DFT results

rev-vdW-DF2 run on triclinic AlIn₂Se₃ (P1, triclinic), +3.6% uniaxial strain along [010], other dimensions held finished: theoretical Eg (direct) = 0.432 eV
r²SCAN run on orthorhombic ZnGaSnAs₃ (Imm2, orthorhombic) finished: theoretical Eg (direct) = 0.182 eV